First-principles data

Crystal & Symmetry & Case & Functional & Diffusion barrier for interstitial H [eV] \\
\hline
Ba2ZnWO6 & Fm-3m & ion: H, by: interstitial, directions: 1 & r2SCAN (on a learned potential's structures, which DFT didn't relax again where its forces were small, with any size correction from that potential's own relaxations) & 0.79 \\